Simulation summary

| Crystal | Space group | Method | Transverse sound velocity v_t of the polycrystalline aggregate [km/s] | Debye temperature (elastic) [K] |
|---|---|---|---|---|
| Ta3VWCr | Imm2 | SevenNet-0 (machine-learned potential) | 1.442 | 193.5 |
| Ba6Se3TeS2 | C2/m | MACE-MPA-0 (machine-learned potential) | 2.219 | 220.0 |